Calculated properties

Compound; Space group; Case; Theory; Surface energy [J m⁻²]
Mo1 O5 Pb2; C2/m, no. 12; (001) facet; DFT-r2SCAN; 0.38